Simulation summary

[HISS+SOC] Pb6STe5 (P-3m1), (10-10) surface, 7.8 Å film: electron affinity χ = 4.25 eV
[r2SCAN meta-GGA] LiLa2FeO6 (R-3), Ru substituting for Li, 1 in 4 (remark: not the ground state; doubtful): net spin magnetization integrated over the cell = 11 Bohr magnetons, largest atomic spin magnetic moment = 3.156 Bohr magnetons
[HSEsol] CaIrCoSi2 (I-4m2), (100) surface, 4.0 Å film (remark: doubtful): workfunction = 4.10 eV
[HSE06 hybrid DFT] Ce2InGe2 (P4/mbm): DOS near E_F (about ±0.4 eV) = 0.398 states/eV per atom, spin polarisation in the vicinity of the Fermi level = 0.16 %, largest atomic spin magnetic moment = 0.966 Bohr magnetons